Computed values

Mo at the Σ3 symmetric tilt boundary with (111) boundary plane and [1-10] tilt axis in fcc Rh, 1 solute atom per 0.75 nm² by DFT-r2SCAN (remark: not checked against measurements; the host has moments that may be an artifact) -> solute energy at the most stable free-surface site on either side of the fracture, relative to substitutional solution in bulk Rh (negative = segregates) -0.34 eV